Simulation summary

Formula	Symmetry	Theory	Density-of-states mass of conduction electrons [m₀]	300 K effective density of conduction-band states NC [cm^-3]	E_CB2 − E_CB1 [eV]	Hole effective mass [m₀]	DOS effective mass m*_DOS (holes) [m₀]	Effective density of states for holes at T = 300 K [cm^-3]
BaLaSe2F	P4/nmm	r2SCAN+rVV10	0.91	2.2e+19	0.57	1.8	5.1	2.9e+20